Within r2SCAN+rVV10, atomic N adsorbed on bare tetragonal SrTiO3(001), SrO-ended (surface coverage 0.83 /nm²) (remark: the real surface's reconstruction is left out; a bond of the surface opens) is found to have a shortest N-Sr bond length between adsorbate and surface of 2.68 Å, a shortest N-Ti bond length between adsorbate and surface of 2.23 Å and a shortest N-O bond length between adsorbate and surface of 1.35 Å.